First-principles data

Compound	System	Method	Remark	Gallium 2p chemical shift excluding final-state screening, referred to the average photoemission line inside the GaN without the defect [eV]	Ga 2p core-level shift due to final-state screening, measured from the interior average of the GaN with the defect absent [eV]
Al0.25Ga0.75N/GaN(0001) with the Al0.25Ga0.75N coherently strained to the substrate	Ga atom (bonded to 3 N at 1.95 to 2.00 Å; 1.9 Å from the defect's centre; 6.3 Å into the GaN from the interface at the Ga face (0001) of GaN) at an N vacancy (charge 0; spin moment 1 μB; 6.2 Å into the GaN from the interface at the N face (000-1) of GaN) in a stack	PBEsol ΔSCF on HSE06 geometries	atoms' shifts narrowly missed their lab check; one small model of the interface; the alloy is an ordered stand-in	0.38	-0.61